Calculated properties

When the 119Sn Mössbauer spectrum of La3Au8Sn3 in Immm is calculated with r²SCAN, the ⟨δ⟩ relative to CaSnO3 or SnO2 is 2.08 mm/s.
When the barium hafnium niobium oxide Ba3HfNb4O15 in P4bm is calculated with HSE, the calculated band gap is 3.7 eV.
When La3IrGa3 intermetallic in C2/m is calculated with r²SCAN, the bare plasma frequency ωpl is 2.34 eV, the Fermi velocity vF (rms) is 2.59 ×10⁵ m/s, the bulk resistivity × electron mean free path is 25.0 ×10⁻¹⁶ Ω m², the lowest plasma frequency ωp is 2.27 eV, the largest principal plasma frequency is 2.43 eV and the product of resistivity and electron mean free path along the most favourable axis is 23.3 ×10⁻¹⁶ Ω m².
We ran r²SCAN+rVV10 on the yttrium tin telluride Y4SnTe3 in I4/mmm and found that its Y–Sn nearest-neighbor distance is 3.00 angstrom and its Y–Te nearest-neighbor distance is 3.08 angstrom.
We ran r²SCAN on CrSiPO in P4/nmm and found that its oxygen 2p occupation number per atom is 5.1 and its O 2p-band center vs. EF (occupied states) is -5.29 eV.
When Ti5Sb8 in I4122 is calculated with r²SCAN, the mean Ti Bader volume is 11.7 Å³ and the mean Sb Bader volume is 27.6 Å³.
When the lithium mercury bromide Li2HgBr4 in I-4 is calculated with r²SCAN+rVV10, the conduction-band effective mass is 0.50 m₀.
When the manganese cobalt germanide Mn2CoGe in Imm2 is calculated with r²SCAN, the mean Mn Bader volume is 11.6 Å³, the mean Co Bader volume is 12.8 Å³ and the mean Ge Bader volume is 16.4 Å³.
When IrCuZn2 intermetallic in Pmmn is calculated with r²SCAN, the EFG Vzz (Cu) is -2.50 ×10²¹ V/m², the EFG asymmetry parameter η at the Cu site is 0.79, the Cu NQCC (absolute value) is 13.3 MHz, the highest Cu NQR frequency is 7.32 MHz, the EFG Vzz (Zn) is 2.42 ×10²¹ V/m² and the EFG asymmetry parameter η at the Zn site is 0.22.
We ran r²SCAN+U on the bismuth chromium oxide BiCrO4 in Fddd and found that its ρλ along the worst axis is 737 ×10⁻¹⁶ Ω m² and its spin polarisation of the current is 100 %.
When PdNTe in P21/c is calculated with r²SCAN+rVV10, the real dielectric function ε1(633 nm) is -6.3 and the imaginary part of the dielectric constant at a wavelength of 633 nm is 10.
When the barium chromium zirconium oxide Ba3Cr2ZrO9 in C2 is calculated with r²SCAN+U shifted to the HSE06 gap, the long-wavelength limit of the optical refractive index n∞ is 2.35, the high-frequency dielectric constant is 5.52, the index of refraction n for 589 nm light is 2.59, the long-wavelength refractive-index anisotropy is 0.198, the birefringence value (Δn) at λ = 589 nm is 0.448 and the threshold energy for direct absorption of 1 per micrometer is 2.56 eV.
We ran r²SCAN+U+rVV10 on C12H24Ba2Cl2N4NiO18 in P-1 and found that its magnetic moment per atom is 0.0 Bohr magnetons per atom.
We ran r²SCAN on ScNiZn4 intermetallic in C2/m and found that its reflectivity for light of wavelength 450 nm is 54 %, its reflectivity for light of wavelength 550 nm is 58 %, its reflectivity for light of wavelength 633 nm is 63 % and its reflectivity for light of wavelength 650 nm is 63 %.
We ran r²SCAN on Sc3GaO6 in Cmc21 and found that its B/G ratio is 2.36, its longitudinal elastic wave velocity (vl) is 7.75 km s⁻¹, its transverse speed of sound is 4.04 km s⁻¹, its average sound velocity is 4.52 km s⁻¹, its characteristic Debye temperature Θ is 604 K and its theoretical minimum κL is 1.8 W/mK.
We ran r²SCAN+U on BaCuCm2O5 in P4/mbm and found that its Cu-site μ_spin magnitude (incl. SOC) is 0.60 Bohr magnetons and its Cm-site μ_spin magnitude (incl. SO coupling) is 6.12 Bohr magnetons.